First-principles data

Calculations on tetragonal ordered MgSe₀.₅S₀.₅ (P4̄m2) (-1% strain applied along the [100] axis) with mBEEF yield an electron band mass of 0.30 mₑ.
With PBEsol, we obtain for rhombohedral NiCu₂Mn₂O₆ (R3) an electron band mass of 1.36 mₑ.
Calculations on trigonal Mg₂SiS₄ (P3̄m1) (+2% strain applied along the [112̄0] axis) with SCAN+rVV10 yield an electron band mass of 0.33 mₑ.
Calculations on C2H4N2NiO4 (P21/c) with N12 (remark: not the ground state; doubtful) yield an electron band mass of 8.22 mₑ.
Calculations on tetragonal Fr₂AsOF₅ (I4mm) (pressurized to 6 GPa) with r²SCAN yield an electron band mass of 0.69 mₑ.
With r²SCAN, we obtain for monoclinic Mg₅SnSTeSe₄ (Cm) an electron band mass of 0.38 mₑ.
With SCAN+rVV10, we obtain for KVN2 (Fd-3m) an electron band mass of 0.25 mₑ.
Calculations on monoclinic C₆Br₆ (P2₁/c) with r2SCAN+D3(BJ) yield an electron band mass of 0.62 mₑ.
Calculations on monoclinic ordered Hf₀.₂₅Zr₀.₇₅O₂ (C2/m) with PBEsol (remark: doubtful) yield an electron band mass of 0.77 mₑ.
With r²SCAN, we obtain for orthorhombic BiMoN₃ (Ama2) ([100] axis strained by +2%, remaining dimensions unchanged) an electron band mass of 0.40 mₑ.
With rev-vdW-DF2, we obtain for monoclinic Ti₄PtS₁₀ (C2/m) (lattice fixed to that of Sn₄PtS₁₀) (remark: doubtful) an electron band mass of 1.67 mₑ.
Calculations on monoclinic C₄H₁₂CuN₂O₄ (P2₁/c) with PBEsol+D3(BJ) yield an electron band mass of 4.71 mₑ.
Calculations on orthorhombic ordered Ba₀.₅Sr₀.₅Pb₂O₃ (Amm2) (lattice fixed to that of BaSrSn₄O₆) with optB88-vdW yield an electron band mass of 0.30 mₑ.
Calculations on hexagonal CsY₂TlTe₄ (P6̄m2) (+1.2% biaxial strain parallel to (0001)) with HSE06 yield an electron band mass of 0.53 mₑ.
With PBEsol, we obtain for rhombohedral InF₃ (R3̄c) (-1% biaxial strain parallel to (0001)) an electron band mass of 0.49 mₑ.
With r2SCAN+D3(BJ), we obtain for monoclinic C₆H₇NS₃ (P2₁/m) an electron band mass of 1.79 mₑ.